First-principles data

- substitutionally W-doped Zn2SnO4 (P4122) (12.5% of Sn sites, 1.5×10²¹ cm⁻³), periodic charge-neutral doping, pristine r2SCAN lattice constants, SOC not included: TASK on r2SCAN geometries (remark: not checked against measurements) theoretical mean position of the majority-spin W d level in the band gap with respect to the valence band top 2.81 eV, theoretical lower band edge of the majority-channel W d gap level with respect to the VBM 2.68 eV, theoretical upper edge of the majority-spin W d in-gap level relative to the VBM 2.94 eV, filling fraction of the majority-spin W d state in the bandgap 100 %, fraction on W of the majority-spin W d level in the gap 73 %